First-principles data

Si: the Si(001) surface with 3 Cl, 1 P and 1 Si added, structure b2b2f3 by PBEsol → E_rel (start = 0) -0.08 eV